First-principles data

triclinic C7H5Br2NO2 (P-1), -1.5% uniaxial strain along [001] | rVV10 | directional harmonic mean hole mass ⟨1/mh*⟩⁻¹ 2.891 mₑ | E_strained − E_unstrained 0.040 meV atom⁻¹ | stress along the uniaxial loading direction (positive for tension) -0.066 GPa
rhombohedral Ga5 In2 P7 (R3m) | DFT-r2SCAN | mass per unit volume 4.335 g/cm^3 | mean nearest-neighbour distance 2.389 Å | cell length a 3.942 Å | c 67.91 Å | average of the 4 shortest interatomic distances from the P site 2.419 Å